ZrMn6GaSn5 [P-6m2] was studied in SevenNet-l3i5 (machine-learned potential), where its incompressibility equals 107 GPa.
Within rVV10, RhPdIn2 [No. 225] (remark: doubtful) is found to have an electronic density of states near the Fermi level (within about 0.4 eV) of 0.588 states/eV per atom.
AlGa [R-3m] (-1% biaxial strain in the (0001) plane) was studied in PBEsol (remark: doubtful: the k-mesh, or the interpolation on it, may be too coarse), where its volume per atom equals 16.5 Å^3/atom.
Sc4SiSe3 [Cmmm] was studied in r²SCAN, where its electronic density of states near the Fermi level (within about 0.2 eV) equals 0.432 states/eV per atom, its GH equals 54.79 GPa, its Hill Young's modulus EH equals 134.8 GPa, its Poisson's ratio (Voigt–Reuss–Hill average) equals 0.231, its longitudinal wave velocity of the polycrystalline aggregate equals 5.897 km s⁻¹ and its transverse elastic wave velocity in the polycrystal equals 3.490 km s⁻¹.
ordered InP0.5As0.5 [No. 164] was studied in GFN1-xTB (tight binding) (remark: doubtful: it relaxed to a cell whose proportions differ from the given one's by over 8%), where its lowest zone-centre optic mode frequency (negative when imaginary) equals 36.49 1/cm.
Li6TaBiO8 [No. 42] (-3% [010] uniaxial strain) was studied in PBEsol, where its volume per atom equals 9.6 Å^3/atom.
Within PBEsol, NbPd6Cu [Amm2] (+1% biaxial strain in the (010) plane) is found to have a volume per atom of 14.6 Å^3/atom.
SrP2 [No. 11] was studied in RPA@r2SCAN (remark: doubtful: it includes the strain energy of another functional's geometry), where its heat of formation equals -0.81 eV per atom.